With WC, we obtain for the (111) face of α-Fe (5.6 Å film) a magnetization M of 2.29 μB per atom.

Calculations on a neutral sulfur vacancy (site 3 of 3) in Li1 S6 Ti3 (space group P-3m1) (40-atom cell) with PBE+D3(BJ) yield a near-Fermi-level density of states (DOS, window half-width ≈ 0.4 eV) of 0.456 states/eV per atom.

With LDA, we obtain for the (11-20) face of Cl1 F1 Pb1 (space group P6_3/mmc) (8.5 Å film) an electron affinity of 3.03 eV.

With SevenNet-l3i5+D3(BJ) (machine-learned potential), we obtain for Bi2 S2 Sb2 Se3 Te1 (space group Cm) an E_f of -0.35 eV/atom.